| formula | symmetry | system | theory | remark | result |
|---|---|---|---|---|---|
| vapor-phase ligand metathesis of BBr3 with SiH2Cl2 giving BBr2Cl and SiH2BrCl | - | - | transition-state theory with Eckart tunneling on ωB97M-V//ωB97X-D3(BJ) | not checked against measurements | log10 of the reaction probability per collision (100 °C, high-pressure limit) -20.5; log10 of the reaction probability per collision (200 °C, high-pressure limit) -17.3; log10 of the reaction probability per collision (300 °C, high-pressure limit) -15.2; log10 of the reaction probability per collision (400 °C, high-pressure limit) -13.7 |
| copper(II) selenide | Cmcm, #63 | r2SCAN structure, axes a < b < c | LAK + Boltzmann transport with a constant mean free path | not checked against measurements | transverse orbital magnetoresistance Δρ/ρ (averaged over three axes, with field times mean free path at 100 T nm) 0.89 %; transverse orbital magnetoresistance Δρ/ρ (averaged over three axes, with field times mean free path at 1000 T nm) 31 %; longitudinal orbital magnetoresistance Δρ/ρ (averaged over three axes, with field times mean free path at 100 T nm) 0.56 %; longitudinal orbital magnetoresistance Δρ/ρ (averaged over three axes, with field times mean free path at 1000 T nm) 6.8 % |
| ZrO2:Ce (Pca2₁, Ce on 6.25% of cation sites) | - | (001) film at 0% biaxial strain, one quasi-random Zr30Ce2O64 cell, single domain, axis 1 the long one and 3 along the polarization as counted from fluorite | DFT-r2SCAN | not checked against measurements | piezoelectric constant d33,f of a clamped film (along its normal) -4.20 pm/V |
| sphalerite-type AlN with Mg and Hf occupying 4.17% and 4.17% of the cation sublattice, respectively | - | stress-free, one quasi-random Al44Mg2Hf2N48 cell | DFT (LDA) | not checked against measurements | lattice constant a 4.378 Å |